Simulation summary

When V_O near the a-SiO₂/a-InGaZnO₄ interface (a-SiO₂ side, 4.3 Å from interface 2, site with 2 Si nearest neighbors) is calculated with hybrid DFT (HSE06) (remark: one site in one model), the net spin moment, q = 0 is 0.00 Bohr magnetons and the nearest Si–Si spacing across the vacancy for q = 0 is 2.40 angstrom.
When V_O–F complex near the a-Al₂O₃/a-InGaZnO₄ interface (a-InGaZnO₄ side of interface 2, d = 6.6 Å) is calculated with hybrid DFT (HSE06) (remark: one site in one model), the net spin moment, q = +1 is 0.00 Bohr magnetons, the F–Ga bond length, the shortest bond of the F atom, in charge state +1 is 2.036 angstrom and the IAO atomic charge of F for the defect in charge state +1 is -0.56 e.
We ran hybrid DFT (HSE06) on P on S's site in free-standing monolayer 2H-WS2 (remark: such sites, shapes and spins missed their lab check) and found that its total magnetic moment (spin only) in charge state +1 is 0.0 Bohr magnetons, its d_NN(P–W), q = +1 is 2.41 angstrom, its P Bader charge, charge state +1 is -0.50 e, its total magnetic moment (spin only) in charge state 0 is 1 Bohr magnetons, its d_NN(P–W), q = 0 is 2.38 angstrom and its P Bader charge, charge state 0 is -0.50 e.
When a C vacancy near the interface of SiO2 on the polar faces of 4H-SiC (5.8 Å into the 4H-SiC from interface 2, the C face, (000-1), of 4H-SiC against SiO2, at a site bonded to 4 Si) is calculated with hybrid DFT (HSE06) (remark: one site in one model), the net spin moment, q = 0 is 0.00 Bohr magnetons and the nearest Si–Si spacing across the vacancy for q = 0 is 2.70 angstrom.
When Ni atom adsorbed on the surface of a freestanding 1T-SnSe₂ monolayer is calculated with hybrid DFT (HSE06) (remark: such sites, shapes and spins missed their lab check), the total magnetic moment (spin only) in charge state +2 is 2 Bohr magnetons, the d_NN(Ni–Se), q = +2 is 2.31 angstrom, the perpendicular height of the Ni atom above the sheet's outermost atomic plane for q = +2 is 0.83 angstrom, the Ni Bader charge, charge state +2 is 0.70 e, the total magnetic moment (spin only) in charge state +1 is 1 Bohr magnetons and the d_NN(Ni–Se), q = +1 is 2.33 angstrom.
We ran hybrid DFT (HSE06) on substitutional Pt on the W site in freestanding 2H-WSe₂ monolayer (remark: the spin is unsure; may be a broken-symmetry spin state; such sites, shapes and spins missed their lab check) and found that its total magnetic moment (spin only) in charge state 0 is 0.0 Bohr magnetons.
When C at the S site of monolayer GeS in its puckered, phosphorene-type phase (free-standing) is calculated with hybrid DFT (HSE06) (remark: such sites, shapes and spins missed their lab check), the total magnetic moment (spin only) in charge state 0 is 0.0 Bohr magnetons, the d_NN(C–Ge), q = 0 is 1.79 angstrom, the C Bader charge, charge state 0 is -1.35 e, the total magnetic moment (spin only) in charge state -1 is 1 Bohr magnetons, the d_NN(C–Ge), q = -1 is 1.92 angstrom and the C Bader charge, charge state -1 is -1.37 e.
We ran hybrid DFT (HSE06) on an O vacancy near the (0001)-oriented 4H-SiC/Al₂O₃ interface (depth 4.3 Å in a-Al₂O₃ from interface 2 with the C face (0001̄) of 4H-SiC, site with 3 Al neighbours) (remark: one site in one model) and found that its net spin moment, q = 0 is 0.00 Bohr magnetons and its nearest Al–Al spacing across the vacancy for q = 0 is 2.52 angstrom.
We ran hybrid DFT (HSE06) on an O vacancy defect near the interface of an amorphous Al₂O₃ film with a β-Ga₂O₃(2̄01) substrate (a-Al₂O₃ side, 1.9 Å from interface 2, site with 3 Al nearest neighbors) (remark: one site in one model) and found that its net spin moment, q = +2 is 0.00 Bohr magnetons and its nearest Al–Al spacing across the vacancy for q = +2 is 3.07 angstrom.
When substitutional Zn on the Mo site in freestanding 2H-MoSe₂ monolayer is calculated with hybrid DFT (HSE06) (remark: the spin is unsure; such sites, shapes and spins missed their lab check), the total magnetic moment (spin only) in charge state +1 is 1 Bohr magnetons and the total magnetic moment (spin only) in charge state 0 is 2 Bohr magnetons.
We ran hybrid DFT (HSE06) on Bi_S point defect in suspended monolayer 1T-HfS₂ (remark: such sites, shapes and spins missed their lab check) and found that its total magnetic moment (spin only) in charge state 0 is 1 Bohr magnetons, its d_NN(Bi–Hf), q = 0 is 3.04 angstrom, its Bi Bader charge, charge state 0 is -0.52 e, its total magnetic moment (spin only) in charge state -1 is 0.0 Bohr magnetons, its d_NN(Bi–Hf), q = -1 is 2.93 angstrom and its Bi Bader charge, charge state -1 is -0.89 e.
When an O vacancy with added 2 F near the interface of SiO2 on Si(001) (model 2) (a-SiO₂ side of interface 1, d = 0.2 Å) is calculated with hybrid DFT (HSE06) (remark: one site in one model), the net spin moment, q = 0 is 0.00 Bohr magnetons.
When an O vacancy near the interface of SiO2 on GaN(1-100) (3.5 Å into the amorphous SiO2 from interface 2, at a site bonded to 2 Si) is calculated with hybrid DFT (HSE06) (remark: one site in one model), the net spin moment, q = 0 is 0.00 Bohr magnetons and the nearest Si–Si spacing across the vacancy for q = 0 is 2.47 angstrom.
When V_O near the a-HfO₂/a-In₃GaZn₂O₈ interface (1.1 Å from interface 1 in a-HfO₂, coordinated by 2 Hf and 1 Zn) is calculated with hybrid DFT (HSE06) (remark: one site in one model), the net spin moment, q = 0 is 0.00 Bohr magnetons and the shortest interatomic distance across the vacant site, Zn-Hf, for charge state q = 0 is 3.00 angstrom.
When an As dangling bond (backed by one Al, one Ga and one In) near the interface of Al2O3 on As-terminated In0.5Ga0.5As(001) (1.1 Å into the In0.5Ga0.5As from interface 1, the upper As-terminated (001) face of In0.5Ga0.5As against Al2O3) is calculated with hybrid DFT (HSE06) (remark: one site in one model), the net spin moment, q = +1 is 0.00 Bohr magnetons, the As–Al bond length, the shortest bond of the As atom, in charge state +1 is 2.502 angstrom and the IAO atomic charge of As for the defect in charge state +1 is -0.10 e.
When a vacancy of Mo in free-standing monolayer MoSi2N4 is calculated with hybrid DFT (HSE06) (remark: such sites, shapes and spins missed their lab check), the total magnetic moment (spin only) in charge state 0 is 0.0 Bohr magnetons, the total magnetic moment (spin only) in charge state -1 is 1 Bohr magnetons and the total magnetic moment (spin only) in charge state -2 is 2 Bohr magnetons.
When substitutional F on the Se site of freestanding single-layer Janus MoSSe (2H phase) is calculated with hybrid DFT (HSE06) (remark: such sites, shapes and spins missed their lab check), the total magnetic moment (spin only) in charge state +1 is 0.0 Bohr magnetons, the d_NN(F–Mo), q = +1 is 2.19 angstrom, the F Bader charge, charge state +1 is -0.73 e, the total magnetic moment (spin only) in charge state 0 is 1 Bohr magnetons, the d_NN(F–Mo), q = 0 is 2.13 angstrom and the F Bader charge, charge state 0 is -0.75 e.
We ran RPBE-D3(0) on r²SCAN+rVV10 geometries on a free-standing h-BN monolayer with one NO molecule on it and a four-atom pore (one N and its three neighbours removed) whose 6 edge atoms are replaced by O (in its physisorption well on the way out) and found that its total m_spin is 1 Bohr magnetons.
We ran hybrid DFT (HSE06) on an O vacancy near the interface of Al2O3 on Al0.25Ga0.75N(0001) (3.0 Å into the amorphous Al2O3 from interface 1, the Ga face, (0001), of Al0.25Ga0.75N against Al2O3, at a site bonded to 4 Al) (remark: one site in one model) and found that its net spin moment, q = 0 is 0.00 Bohr magnetons and its nearest Al–Al spacing across the vacancy for q = 0 is 2.56 angstrom.
When V_O near the a-HfO₂/a-InGaZnO₄ interface (site with 1 Hf, 1 In and 1 Zn neighbors in amorphous InGaZnO₄, 0.7 Å away from interface 1) is calculated with hybrid DFT (HSE06) (remark: one site in one model), the net spin moment, q = +2 is 0.00 Bohr magnetons and the shortest interatomic distance across the vacant site, Hf-In, for charge state q = +2 is 4.03 angstrom.
We ran hybrid DFT (HSE06) on V_O–N complex near the a-HfO₂/a-InGaZn₄O₇ interface (a-InGaZn₄O₇ side of interface 1, d = 1.8 Å) (remark: one site in one model) and found that its net spin moment, q = +2 is 1 Bohr magnetons, its N–O bond length, the shortest bond of the N atom, in charge state +2 is 1.336 angstrom, its IAO atomic charge of N for the defect in charge state +2 is -0.32 e and its maximum Hirshfeld spin moment on a single atom (N), charge state +2 is 0.62 Bohr magnetons.
When V_O near the a-Al₂O₃/a-InGa₃Zn₂O₈ interface (2.6 Å from interface 1 in a-InGa₃Zn₂O₈, coordinated by 1 Ga and 2 Zn) is calculated with hybrid DFT (HSE06) (remark: one site in one model), the net spin moment, q = +2 is 0.00 Bohr magnetons and the shortest interatomic distance across the vacant site, Ga-Zn, for charge state q = +2 is 3.41 angstrom.
We ran hybrid DFT (HSE06) on a Si dangling bond (backed by two Si and one O) with P in place of the Si near the interface of Al2O3 on Si(001) (interface 1 (Al₂O₃ on the upper Si(001) face), 0.6 Å into the Si) (remark: one site in one model) and found that its net spin moment, q = 0 is 0.00 Bohr magnetons, its P–O bond length, the shortest bond of the P atom, in charge state 0 is 1.653 angstrom and its IAO atomic charge of P for the defect in charge state 0 is 0.38 e.
When V_O near the a-HfO₂/a-InGa₃Zn₂O₈ interface (site with 2 Hf, 1 In and 1 Zn neighbors in amorphous HfO₂, 0.1 Å away from interface 2) is calculated with hybrid DFT (HSE06) (remark: one site in one model), the net spin moment, q = +1 is 1 Bohr magnetons, the shortest interatomic distance across the vacant site, Zn-In, for charge state q = +1 is 2.90 angstrom and the maximum Hirshfeld spin moment on a single atom (In), charge state +1 is 0.35 Bohr magnetons.